Q: What does r2SCAN+rVV10 give for the reaction I(g) → I(surface) on initially bare Nb(110), after adsorbing 4.3 I per nm² (0.92 nm² cell) (remark: this method missed its lab check)?
A: The average reaction energy from zero to this coverage is -4.24 eV.

Q: What does rev-vdW-DF2//r2SCAN+rVV10 give for the reaction HCl(g) → Cl(surface) + 1/2 H2(g) on Cl/diamond(100), coverage 15.8 Cl nm⁻², adsorbed on the clean 2×1 reconstruction with symmetric dimers (simulation cell with a 1.01 nm² cross-section parallel to the surface) (remark: r2SCAN+rVV10 missed its lab check on metals; a rebuilt layer, which a real surface needn't reach; r2SCAN+rVV10's magnetism here may be an artefact)?
A: The average reaction energy from zero to this coverage is -0.05 eV.